Simulation summary

At the r2SCAN+SOC level, electrons in Ba2SrO3 (Fddd) shows a Seebeck coefficient S at T = 600 K and doping concentration 1e+18 cm⁻³ of -608 μV/K, a Seebeck coefficient S at T = 600 K and doping concentration 1e+19 cm⁻³ of -410 μV/K, a Seebeck coefficient S at T = 600 K and doping concentration 1e+20 cm⁻³ of -218 μV/K and a Seebeck coefficient S at T = 600 K and doping concentration 1e+21 cm⁻³ of -63 μV/K. At the r2SCAN+SOC level, holes in LuAsSe (Pnma) (remark: The undoped crystal's own electrons and holes change the coefficient by 10 μV/K or more up to 10¹⁹ per cm³ at 300 K, up to 10²⁰ at 600 K and up to 10²⁰ at 900 K, and the second set's often at heavier doping and lower temperature too. Those values, of which some even have their sign reversed, hang on the gap, and on giving electrons and holes the same relaxation time. r2SCAN usually makes a gap too narrow) shows a Seebeck coefficient S at T = 600 K and doping concentration 1e+18 cm⁻³ of -76 μV/K, a Seebeck coefficient S at T = 600 K and doping concentration 1e+19 cm⁻³ of -46 μV/K, a Seebeck coefficient S at T = 600 K and doping concentration 1e+20 cm⁻³ of 98 μV/K and a Seebeck coefficient S at T = 600 K and doping concentration 1e+21 cm⁻³ of 83 μV/K. According to r2SCAN+SOC, holes in BeGeN2 (Pna21) has a Seebeck coefficient S at T = 600 K and doping concentration 1e+18 cm⁻³ of 696 μV/K, a Seebeck coefficient S at T = 600 K and doping concentration 1e+19 cm⁻³ of 499 μV/K, a Seebeck coefficient S at T = 600 K and doping concentration 1e+20 cm⁻³ of 307 μV/K and a Seebeck coefficient S at T = 600 K and doping concentration 1e+21 cm⁻³ of 140 μV/K. At the r2SCAN+SOC level, p-type carriers in chalcopyrite-type BeSiP₂ shows a Seebeck coefficient S at T = 600 K and doping concentration 1e+18 cm⁻³ of 642 μV/K, a Seebeck coefficient S at T = 600 K and doping concentration 1e+19 cm⁻³ of 444 μV/K, a Seebeck coefficient S at T = 600 K and doping concentration 1e+20 cm⁻³ of 252 μV/K and a Seebeck coefficient S at T = 600 K and doping concentration 1e+21 cm⁻³ of 90 μV/K. According to HSE06+SOC, electrons in CaAl2SiO6 (Cc) has a Seebeck coefficient S at T = 600 K and doping concentration 1e+18 cm⁻³ of -476 μV/K, a Seebeck coefficient S at T = 600 K and doping concentration 1e+19 cm⁻³ of -281 μV/K and a Seebeck coefficient S at T = 600 K and doping concentration 1e+20 cm⁻³ of -112 μV/K. According to r2SCAN+SOC, electrons as charge carriers in Mg₂V₂O₇ (C2/c) has a Seebeck coefficient S at T = 600 K and doping concentration 1e+18 cm⁻³ of -784 μV/K, a Seebeck coefficient S at T = 600 K and doping concentration 1e+19 cm⁻³ of -586 μV/K, a Seebeck coefficient S at T = 600 K and doping concentration 1e+20 cm⁻³ of -387 μV/K and a Seebeck coefficient S at T = 600 K and doping concentration 1e+21 cm⁻³ of -189 μV/K. According to r2SCAN+SOC, electrons in Cs2Cd(SeO3)2 (R-3m) has a Seebeck coefficient S at T = 600 K and doping concentration 1e+18 cm⁻³ of -562 μV/K, a Seebeck coefficient S at T = 600 K and doping concentration 1e+19 cm⁻³ of -365 μV/K, a Seebeck coefficient S at T = 600 K and doping concentration 1e+20 cm⁻³ of -179 μV/K and a Seebeck coefficient S at T = 600 K and doping concentration 1e+21 cm⁻³ of -39 μV/K. At the HSE06+SOC level, electrons as charge carriers in aragonite-type LaBO₃ shows a Seebeck coefficient S at T = 600 K and doping concentration 1e+18 cm⁻³ of -777 μV/K, a Seebeck coefficient S at T = 600 K and doping concentration 1e+19 cm⁻³ of -578 μV/K, a Seebeck coefficient S at T = 600 K and doping concentration 1e+20 cm⁻³ of -381 μV/K and a Seebeck coefficient S at T = 600 K and doping concentration 1e+21 cm⁻³ of -188 μV/K. According to HSE06+SOC, p-type carriers in BaSe₃ (P4̄2₁m) has a Seebeck coefficient S at T = 600 K and doping concentration 1e+18 cm⁻³ of 772 μV/K, a Seebeck coefficient S at T = 600 K and doping concentration 1e+19 cm⁻³ of 574 μV/K, a Seebeck coefficient S at T = 600 K and doping concentration 1e+20 cm⁻³ of 380 μV/K and a Seebeck coefficient S at T = 600 K and doping concentration 1e+21 cm⁻³ of 200 μV/K. According to HSE06+SOC, p-type carriers in Ga₂Ge₂O₇ (P2₁/c) has a Seebeck coefficient S at T = 600 K and doping concentration 1e+18 cm⁻³ of 833 μV/K, a Seebeck coefficient S at T = 600 K and doping concentration 1e+19 cm⁻³ of 635 μV/K, a Seebeck coefficient S at T = 600 K and doping concentration 1e+20 cm⁻³ of 437 μV/K and a Seebeck coefficient S at T = 600 K and doping concentration 1e+21 cm⁻³ of 238 μV/K. According to r2SCAN+SOC, electrons as charge carriers in CuCo₄GaS₈ (F4̄3m) (remark: The undoped crystal's own electrons and holes change the coefficient by 10 μV/K or more up to 10¹⁸ per cm³ at 600 K and up to 10¹⁹ at 900 K, and the second set's often at heavier doping and lower temperature too. Those values hang on the gap, and on giving electrons and holes the same relaxation time. r2SCAN usually makes a gap too narrow. HSE06 gives these bands a gap of 1.56 eV) has a Seebeck coefficient S at T = 600 K and doping concentration 1e+18 cm⁻³ of -731 μV/K, a Seebeck coefficient S at T = 600 K and doping concentration 1e+19 cm⁻³ of -560 μV/K, a Seebeck coefficient S at T = 600 K and doping concentration 1e+20 cm⁻³ of -363 μV/K and a Seebeck coefficient S at T = 600 K and doping concentration 1e+21 cm⁻³ of -173 μV/K. At the HSE06+SOC level, p-type carriers in ordered InSe₀.₅S₀.₅ (P3m1) shows a Seebeck coefficient S at T = 600 K and doping concentration 1e+18 cm⁻³ of 582 μV/K, a Seebeck coefficient S at T = 600 K and doping concentration 1e+19 cm⁻³ of 384 μV/K, a Seebeck coefficient S at T = 600 K and doping concentration 1e+20 cm⁻³ of 198 μV/K and a Seebeck coefficient S at T = 600 K and doping concentration 1e+21 cm⁻³ of 62 μV/K.